DFT results

At the r2SCAN meta-GGA level, cubic O8SiZr3 (space group P-43m) (remark: doubtful) shows a harmonic average of the effective mass of holes over crystal directions of 3.035 mₑ.